compound & symmetry & method & result \\
\hline
MnTiP$_{2}$O$_{8}$ & P2$_{1}$/m, No. 11 & r2SCAN+U & effective mass of electrons 13.00 m0 \\
RbAgCO3 & Ibca & r2SCAN & c-axis electron effective mass 1.3 m0; electron effective mass along b 2.2 m0; a-axis electron effective mass 4.1 m0 \\
Zn$_{7}$Pt$_{4}$Ca$_{3}$ & C2/m, No. 12 & r2SCAN & mean atoms-in-molecules (AIM) basin volume for Ca 13.1 Å³; mean atoms-in-molecules (AIM) basin volume for Pt 26.5 Å³; mean atoms-in-molecules (AIM) basin volume for Zn 15.5 Å³ \\
AuBa$_{4}$ & Pm-3m, No. 221 & r2SCAN & second-order elastic constant C$_{11}$ 25.8 GPa; second-order elastic constant C$_{12}$ 9.1 GPa; second-order elastic constant C$_{44}$ 7.5 GPa \\
Sn$_{4}$Rh$_{2}$Mg & R-3m, No. 166 & r2SCAN & ⟨q$_{Bader}$⟩(Mg) 1.53 e; ⟨q$_{Bader}$⟩(Rh) -1.19 e; ⟨q$_{Bader}$⟩(Sn) 0.21 e \\
Zr2TiIr9 & P4/mmm & r2SCAN & ε$_{1}$ at 633 nm 10; ε$_{2}$ at 633 nm 21 \\
C$_{4}$H$_{6}$ClLiN$_{2}$ & Pca2$_{1}$, No. 29 & r2SCAN+rVV10 & ⟨q$_{Bader}$⟩(Li) 0.90 e; ⟨q$_{Bader}$⟩(C) 0.51 e; ⟨q$_{Bader}$⟩(N) -1.41 e; ⟨q$_{Bader}$⟩(H) 0.12 e; ⟨q$_{Bader}$⟩(Cl) -0.84 e \\
AlIr$_{2}$TaY & I-4m2, No. 119 & r2SCAN & nearest-neighbour Ir–Al distance 2.57 angstrom; nearest-neighbour Ta–Ir distance 2.57 angstrom; nearest-neighbour Y–Ir distance 3.18 angstrom \\
Pd$_{4}$La$_{2}$Ge$_{3}$As & P4mm, No. 99 & r2SCAN & bulk modulus 113 GPa \\
Fr$_{6}$PoO$_{6}$ & R-3, No. 148 & r2SCAN+rVV10 & ⟨q$_{Bader}$⟩(Fr) 0.81 e; ⟨q$_{Bader}$⟩(Po) 2.87 e; ⟨q$_{Bader}$⟩(O) -1.29 e \\
IrMg$_{2}$Si$_{2}$ & P4/mbm, No. 127 & r2SCAN & hyperbolic bandwidth 0.00 eV; mean ε2 over 800–2500 nm (interband only, no Drude term) 8.5 \\
Sr$_{8}$P$_{5}$I & I-4, No. 82 & r2SCAN+rVV10 & EFG V$_{zz}$ (I) 3.13 ×10²¹ V/m²; EFG asymmetry parameter η at the I site 0.00; abs(C$_{Q}$) for I 52.1 MHz; frequency of the uppermost I NQR line 15.6 MHz \\
Zr2Ru5GaSi2 & P4/mbm & r2SCAN & interband ε$_{2}$ at 3 eV 22; interband ε$_{2}$ at 5 eV 11 \\
Ta2Te & C2/m & r2SCAN & atomic volume 20.6 Å³/atom \\
C$_{15}$H$_{13}$N$_{3}$ & P-1, No. 2 & r2SCAN+rVV10 & heat of formation 0.01 eV/atom \\
PaCrBiO$_{6}$ & P-31c, No. 163 & r2SCAN & hole eff. mass (ab plane) 7.0 m0; effective hole mass along the crystallographic c axis 8.2 m0 \\
Mn$_{2}$CdPbF$_{8}$ & Cmmm, No. 65 & r2SCAN+U & atomic volume 15.3 Å³/atom \\
NpAcO$_{5}$ & Immm, No. 71 & HSE06 & computed band gap 3.03 eV \\
IrRhCa & Imma, No. 74 & r2SCAN & bulk modulus 159 GPa \\
GaSiPS & P3m1, No. 156 & r2SCAN+rVV10 & energy above hull (E$_{hull}$) 86 meV per atom; atomisation energy per atom 4.07 eV/atom; crystal density 3.14 g/cm³ \\
Ca(SCN)$_{2}$·2H$_{2}$O & Pnma, No. 62 & r2SCAN+rVV10 & 1s orbital population per H atom (occupied states) 0.4; occupied H 1s band center relative to the valence band maximum -8.24 eV; 3p orbital population per S atom (occupied states) 4.4; occupied S 3p band center relative to the valence band maximum -2.19 eV \\
TlK$_{5}$Br$_{6}$ & C2/m, No. 12 & r2SCAN+rVV10 & hole effective mass along a direction 6° from [101] 2.7 m0; hole effective mass along a direction 6° from [10−1] 9.0 m0; m$_{h}$* along b 13 m0 \\
CdHg$_{2}$Th & Fm-3m, No. 225 & r2SCAN & nearest-neighbour Hg–Cd distance 3.17 angstrom; nearest-neighbour Th–Hg distance 3.17 angstrom \\
ordered Ba$_{0.5}$Ca$_{0.5}$ZnIn & P-3m1, No. 164 & r2SCAN & Fermi-level DOS projected onto Ba 5d orbitals (per eV per Ba atom) 0.61; Fermi-level DOS projected onto Ca 3d orbitals (per eV per Ca atom) 0.29; Fermi-level DOS projected onto Zn 3d orbitals (per eV per Zn atom) 0.007; Fermi-level DOS projected onto In 5s orbitals (per eV per In atom) 0.016; Fermi-level DOS projected onto In 5p orbitals (per eV per In atom) 0.48 \\